GGA-PBEsol run on trigonal Zn4SSeTe2 (P3m1) finished: Debye temperature derived from elastic moduli = 253.9 K
GGA-PBEsol run on monoclinic Zr2CoNi (P21/m), +1% biaxial strain in the (001) plane finished: average DOS within approximately ±0.2 eV of the Fermi level = 0.837 states/eV per atom, E_strain = 1.510 meV atom⁻¹, average in-plane normal stress (+ tensile, − compressive) = 1.535 GPa